Formula & Case & Functional & Remark & Average initial-state O 1s core-level binding energy shift relative to the same atoms in the defect-free structure [eV] \\
\hline
glassy InGaZnO$_4$ & 12 O atoms (those within 4 Å of the defect) at an O vacancy holding one H (charge -1; as H on metal; the missing O was bonded to 1 In and 2 Zn; nearest metals Zn at 1.9 Å, In at 2.2 Å, Zn at 2.4 Å, Ga at 3.0 Å and Zn at 3.5 Å) & r2SCAN & not checked against measurements; a learned potential made the glass; metals trap two of the electrons, and in HSE06 such forms are almost never as stable as charge +1; without the cell's charged background, about 0.2 eV higher per unit of positive charge & -0.04 \\